First-principles data

Compound; Symmetry; System; Theory; Remark; Root mean square deviation (RMSD) of atomic positions from the lattice sites [Å]; Maximum principal strain relative to the perfect crystal at equal volume, in any cell, ±2 percentage points [%]
W; Im-3m; randomly placed As atoms on W sites, 3.0 per 100 lattice sites; DFT (PBEsol); -; 0.02; 0.1
NiAl; Pm-3m; phosphorus atoms randomly occupying aluminum lattice sites, 6.1 per 100 lattice sites, or 12% of the Al sites; DFT (PBEsol); -; 0.13; 0.5
Ir; Fm-3m; zinc atoms randomly occupying iridium lattice sites, 5.8 per 100 lattice sites; DFT (PBEsol); -; 0.01; 0.0
TiSi2; Fddd; zirconium atoms randomly occupying titanium lattice sites, 6.2 per 100 lattice sites, or 19% of the Ti sites; DFT (PBEsol); -; 0.05; 0.2
CoSi2; Fm-3m; chlorine atoms randomly occupying cobalt lattice sites, 12.1 per 100 lattice sites, or 36% of the Co sites; DFT (PBEsol); "the lattice partly rebuilt itself on relaxing; a cell changed shape, which a film might not allow; not fully relaxed"; 0.95; 9.4
NiSi2; Fm-3m; platinum atoms randomly occupying nickel lattice sites, 12.1 per 100 lattice sites, or 36% of the Ni sites; DFT (PBEsol); -; 0.11; 0.5
MoSi2; I4/mmm; disorder due to antisite defects, long-range order parameter 0.90, where 1 is ordered and 0 random, begun with parallel moments; DFT (PBEsol); relaxed without spin; 0.13; 0.4
Mo; Im-3m; manganese atoms randomly occupying molybdenum lattice sites, 3.0 per 100 lattice sites, begun with parallel moments; DFT (PBEsol); -; 0.02; 0.2